Al4 Br4 La5 in I4/mcm, (001)-oriented surface, top layer half a plane of Br, then Br / r2SCAN+rVV10 / E_surf: 0.34 J m-2
Al1 Mn1 O5 Y1 in Pbam, (100)-oriented surface, top layer 2 O, then Y, from the bulk band edges / DFT-HSE06 / valence band maximum below the vacuum level: 7.02 eV
Be1 Hg1 S2 in Pna21 / r2SCAN with HSE06 band edges / p-type doping limit above the VBM: 0.11 eV / n-type doping limit below the CBM: 0.50 eV
B14 Ca1 Mg1 in Imma, (010)-oriented surface, top layer B, then B and 3 B, from the bulk band edges / DFT-r2SCAN / electron affinity χ: 3.57 eV
SrV2O6 in C2/m, Sr vacancy / DFT-HSE06 (remark: The perfect crystal gains by a distortion that a defect or a carrier set off in another calculation, so it is probably unstable at 0 K, and these numbers are for the undistorted form) / (3+/4+) charge transition level above the VBM: 0.43 eV / (3+/4+) charge transition level below the CBM: 3.57 eV / (2+/3+) charge transition level above the VBM: 1.46 eV / (2+/3+) charge transition level below the CBM: 2.54 eV / (2−/2+) charge transition level above the VBM: 1.61 eV / (2−/2+) charge transition level below the CBM: 2.39 eV
Ni1 O8 S2 Sn1 in C2/m, (100)-oriented surface, top layer half a plane of O, then O / r2SCAN+U / E_surf: 0.38 J m-2
Ba3 O5 Ti1 in I4/mcm / DFT-r2SCAN / energy above the hull (EAH): 0.0 meV/atom / energy of cohesion: 5.95 eV atom⁻¹ / crystallographic density Dx: 5.64 g/cm³
ZnTa2O6 in Pbcn, Li on Zn's site, in the growth that favours it most / r2SCAN with HSE06 band edges (remark: further charges may be stable) / defect formation energy ΔHD,q (q = -1, EF = EV): 2.64 eV
melilite-type Na2LiBe2F7, (110)-oriented surface, top layer half a plane of Li, then 2 F, from the bulk band edges / DFT-r2SCAN / electron affinity χ: 0.77 eV
CdZn4Se4S in Imm2, (010) surface, ending in Se over Zn and CdS, from the bulk band edges / DFT-HSE06 / valence band maximum below the vacuum level: 6.39 eV
Hf6N5 in C2/m, (131) surface, ending in Hf6N5 over Hf6N5 / DFT-r2SCAN / WF: 2.61 eV
orthorhombic LaGaO3 in Pnma, interstitial O / r2SCAN with HSE06 band edges (remark: further charges may be stable) / (2−/0) charge transition level above the VBM: 3.03 eV / (2−/0) charge transition level below the CBM: 2.38 eV
Al1 Co4 Ga3 in P4/mmm, (100)-oriented surface, top layer half a plane of Co, then Ga3Al / DFT-r2SCAN / sphere-integrated magnetic moment of the topmost cobalt atoms: 1.58 Bohr magnetons
beta-Ga2O3, F_O-Li_Ga associate / DFT-HSE06 (remark: another spin is within 0.1 eV) / defect magnetic moment μ in the q = +2 state: 3 Bohr magnetons
MgHg2CdTe4 in I-42m, La on Hg's site, in the growth that favours it most / r2SCAN+rVV10 with HSE06 band edges / defect formation enthalpy with the Fermi energy at midgap: 1.33 eV
K2 Mo1 O4 in C2/m, (20-1)-oriented surface, top layer K, then O / DFT-r2SCAN / E_surf: 0.25 J m-2